When gas-phase Ru⁻ formation from Ru(NH₂)⁻ by NH₂ elimination is calculated with ωB97M-V//ωB97X-D3(BJ) (remark: not checked against measurements; a ground state's spin is unsure; spin-contaminated; an atom's spin-orbit lowering may be too small), the dissociation energy D_0 is 2.61 eV.
We ran B2GP-PLYP-D3(BJ)//ωB97X-D3(BJ) on the gas-phase dissociative electron attachment e⁻ + SnF4(OMe2) → SnF4⁻ + Me2O (remark: not checked against measurements) and found that its 0 K thermochemical threshold energy is -1.52 eV.
We ran r2SCAN+rVV10 on polar orthorhombic (Pca21) HfO2 with Si on 6.25% of the cation sites (stress-free, one quasi-random Hf30Si2O64 cell) and found that its mean Born charge of silicon is 4.36 e, its mean Born charge of hafnium is 5.18 e and its mean Born charge of oxygen is -2.56 e.
When Mg on Si's site next to interstitial H in alpha-quartz SiO2 [P3221] (charge 0, spin 1/2, about C1 symmetry, nucleus: Si with 4 O at 1.61 to 1.62 Å, 3.81 Å from the atom with the most spin) is calculated with hybrid DFT (HSE06) (remark: the isotropic part lacks core polarization), the ²⁹Si Fermi contact term is 19.1 MHz and the axial component b of the ²⁹Si hyperfine tensor (A∥ = a + 2b) is -1.09 MHz.
When the reaction Ti(NMe2)4 → C8H23N4Ti* + H* (by C-H scission; Ti(NMe2)4 = tetrakis(dimethylamido)titanium) at a full inhibitor layer of aniline (bound by aniline → C6H6N* + ½ H2; 1.9 per nm²), less one molecule per cell, on bare Ru(0001) (1.57 nm² cell) is calculated with r2SCAN+rVV10 (remark: not checked against measurements), the ΔE_TS (vs. separated reactants) is -2.36 eV, the activation barrier relative to the adsorbed state is 0.45 eV, the change in transition-state energy on inhibition, inhibited minus uninhibited, most favourable site on each surface is 0.98 eV and the reaction energy with the products still adsorbed, referenced to the separated reactants is -3.40 eV.
We ran transition-state theory on r2SCAN+rVV10 on the reaction HfCl4 → HfCl3* + Cl* at a full inhibitor layer of C6H6 (bound by C6H6 → C6H5* + ½ H2; 2.7 per nm²), less one molecule per cell, on clean tungsten (110) surface (1.48 nm² periodic slab, gas held at 10 Pa) (remark: not checked against measurements; from a constrained structure, not a true saddle; with estimated vibrations) and found that its Arrhenius activation energy of the surface reaction starting from the adsorbed state at 250 °C is 0.03 eV, its log10 of the prefactor of the reaction from the adsorbed state in s⁻¹ at 250 °C is 13.1, its log10 of the surface reaction rate constant relative to the adsorbed state, k in s⁻¹, T = 250 °C is 12.8, its log10(k_rev/s⁻¹) at 250 °C is 12.0 and its log10(r_fwd / s⁻¹) per site at 250 °C, reverse reaction neglected is 4.1.
When Al–Cl bond cleavage (Al(CH₃CH(CH₂)CH₃)2Cl* → Al(CH₃CH(CH₂)CH₃)2* + Cl*) on the Al/Ir termination of IrAl(110) is calculated with harmonic transition-state theory on RPBE//rev-vdW-DF2 (remark: an adsorbate has partly split; the saddle has no imaginary mode on a rigid slab; the saddle is mainly another motion than the bond's breaking), the log10 k_fwd (s⁻¹) at 200 °C is 10.5, the log10 k_fwd (s⁻¹) at 300 °C is 10.8 and the log10 k_fwd (s⁻¹) at 400 °C is 11.1.
We ran HSE06 (partly with r2SCAN force constants) + T-matrix and Boltzmann transport on As incorporated on the Ga sublattice in gallium nitride (direction-averaged value for charge-neutral defects) (remark: the same calculation in r2SCAN missed its lab check) and found that its defect concentration at which κ_latt(300 K) is 10% below its defect-free value is 6.2e+18 cm⁻³ and its defect concentration at which κ_latt(300 K) is 50% below its defect-free value is 9.5e+19 cm⁻³.
We ran r2SCAN+rVV10 on Co(CO)₃(NO)(ads) on β-Si₃N₄(0001), surface termination 6.0 NH₂/nm² + 6.0 NH/nm² (molecularly adsorbed at 0.67 per nm²) and found that its total Bader charge summed over the adsorbate atoms, net of nuclear charge is -0.03 e and its adsorbate-induced shift of the vacuum level is 0.15 eV.
When a C–C defect pair (Cᵢ–Cᵢ) in silicon (charge -1, spin 1/2, about Cs symmetry, nucleus: Si with 4 Si at 2.32 to 2.36 Å, 5.12 Å from the atom with the most spin, mean of 2 alike) is calculated with hybrid DFT (HSE06) (remark: the isotropic part lacks core polarization), the ²⁹Si A-tensor principal component of least magnitude is -14.9 MHz, the ²⁹Si principal hyperfine coupling constant (intermediate in magnitude) is -15.3 MHz and the ²⁹Si principal hyperfine coupling constant of largest magnitude is -20.6 MHz.
When HfCo₃B₂ [P6/mmm] (after r2SCAN structural relaxation) is calculated with DFT (r2SCAN) (remark: the lattice has imaginary phonons at 295 K in one or more functionals), the ballistic conductance per unit area across the (0001) plane is 0.937 ×10¹⁵ S/m², the ballistic conductance per unit area across the (101̄0) plane is 0.379 ×10¹⁵ S/m², the ballistic conductance per unit area across the (112̄0) plane is 0.378 ×10¹⁵ S/m² and the ballistic conductance per unit area across the (101̄1) plane is 0.826 ×10¹⁵ S/m².
When the reaction Cl* + H* → HCl(g) (recombinative desorption) at neighbouring atoms of two dimers in one row (Si-Cl and Si-H) on H-terminated Si(001)-(2×1) apart from the reaction site, with one Sn atom in the nearest equivalent top-layer site not bonded to the reaction site (surface supercell of 2.36 nm²) is calculated with ωB97M-V//r2SCAN+rVV10 (remark: not checked against measurements), the reaction energy to the separated products is 3.54 eV.